[r²SCANh] chalcopyrite ZnSnAs2 in I-42d: magnetic moment per atom = 0.00 μB/atom
[HSE06+D3] CaI₂ in P3̄m1, #164: magnetic moment per atom = 0.00 μB/atom
[r²SCANh] In₂₄GaAl₇N₃₂ in P1, #1: magnetic moment per atom = 0.00 μB/atom
[r2SCAN] SrGa₂As₂ in P2/m, #10: magnetic moment per atom = 0.00 μB/atom